Simulation summary

beta-trisilicon tetranitride (space group P63/m, no. 176), (10-10)-plane biaxial strain: +1% by HSE06@PBE => theoretical energy band gap 5.58 eV [observed: unstrained Si3N4 (amorphous): band gap 5.0 eV (stoichiometric)]
NiO (nickelous oxide), ultrathin sheet, in-plane uniaxial ε = +2.4%, ⊥ shortest lattice translation by PBE+U => theoretical energy band gap 0.98 eV
Sn3Sr2BaO9 (space group P4/mmm, no. 123), (001)-plane biaxial strain: -1.5% by HSE06@PBE => theoretical energy band gap 3.22 eV
Ti2ZrPb3O9 (space group Cmm2, no. 35), sheared by +4.5% between the [010] and [100] axes by HSEsol => theoretical energy band gap 3.49 eV